Computed values

boron nitride, N primary knock-on atom (PKA), hexagonal BN structure, bonded to 3 B, 192-atom cell at 0 K, at r2SCAN+rVV10's lattice, kicked about 3° off [-1010], 3° from pointing at a bonded neighbour, on a line that passes 0.1 Å from the B atom 1.4 Å ahead, one trajectory after a recoil of 88.7 eV by HSE06 on r2SCAN geometries (remark: not checked against measurements) → maximum potential energy along the trajectory relative to the perfect crystal 61.34 eV
antimony(III) telluride, Te primary knock-on atom (PKA), tetradymite structure, recoil atom with 6 Sb bonds, 140-atom supercell at 0 K, r2SCAN+rVV10 equilibrium lattice, kicked along [0.66 -1 0.34 -0.02], 48° off the nearest bond, line of flight 0.9 Å from the Te atom 4.2 Å ahead, one trajectory, recoil energy 15.7 eV by r2SCAN molecular dynamics → potential energy increase ΔU with respect to the ideal lattice after 7.51 fs 0.28 eV, potential energy increase ΔU with respect to the ideal lattice after 12.18 fs 0.74 eV, potential energy increase ΔU with respect to the ideal lattice after 16.94 fs 1.44 eV, potential energy increase ΔU with respect to the ideal lattice after 24.33 fs 2.90 eV, potential energy increase ΔU with respect to the ideal lattice after 35.02 fs 5.18 eV, potential energy increase ΔU with respect to the ideal lattice after 54.33 fs 7.67 eV
tungsten diselenide, Se primary knock-on atom (PKA), 2H, 3-fold W-coordinated PKA, 150 atoms, T = 0 K, r2SCAN+rVV10 lattice constants, PKA direction [-0.11 -0.89 1 -0.55] at 104° to a bond, impact parameter 1.2 Å on the Se atom 4.9 Å ahead, one run, E_PKA = 11.9 eV by r2SCAN molecular dynamics (remark: may be off, as a trajectory didn't conserve energy well) → potential energy increase ΔU with respect to the ideal lattice after 60.92 fs 8.54 eV, potential energy increase ΔU with respect to the ideal lattice after 95.43 fs 9.84 eV, potential energy increase ΔU with respect to the ideal lattice after 139.47 fs 9.50 eV, potential energy increase ΔU with respect to the ideal lattice after 206.97 fs 9.18 eV, potential energy increase ΔU with respect to the ideal lattice after 311.97 fs 9.21 eV, potential energy increase ΔU with respect to the ideal lattice after 461.97 fs 8.95 eV
cubic gallium(III) phosphide (space group F-43m), P primary knock-on atom (PKA), PKA coordinated by 4 Ga, 144-atom supercell, 0 K, recoil direction [1 0.08 0.09], 55° from the direction to a bonded neighbor, impact parameter 1.4 Å with the Ga atom 4.3 Å ahead, single trajectory, PKA energy 15.7 eV by r2SCAN molecular dynamics → potential energy increase ΔU with respect to the ideal lattice after 39.7 fs 11.39 eV, potential energy increase ΔU with respect to the ideal lattice after 57.13 fs 11.14 eV, potential energy increase ΔU with respect to the ideal lattice after 89.73 fs 12.25 eV, potential energy increase ΔU with respect to the ideal lattice after 131.38 fs 11.99 eV, potential energy increase ΔU with respect to the ideal lattice after 196.56 fs 11.26 eV, potential energy increase ΔU with respect to the ideal lattice after 289.37 fs 10.95 eV